DFT results

an O vacancy with added 2 H near the interface of amorphous Al2O3 on amorphous InGaZn4O7, 0.2 Å into the amorphous InGaZn4O7 from interface 2 by HSE06 hybrid DFT (remark: one site in one model; shallow levels aren't counted; the passivant doesn't stay bonded at the defect; includes a wider rearrangement of the stack) -> stable charge state at the VBM of amorphous InGaZn4O7 4 e, stable charge state at the CBM of amorphous InGaZn4O7 2 e